Calculated properties

- OH-terminated α-cristobalite SiO2(101) with 4.9 OH nm⁻² as single silanols, reaction O-W(NtBu)2(NMe2)* → O-WH(NtBu)2* + MeN=CH2 (β-hydride elimination; following O-H* + W(NtBu)2(NMe2)2 → O-W(NtBu)2(NMe2)* + HNMe2; the grafted W is bonded to one O of the surface), A_cell = 1.63 nm²: r2SCAN+rVV10 new W-H bond length in the product 1.70 Å